Simulation summary

magnesium gallate [#64]; HSE06; V/N: 10.9 Å³/atom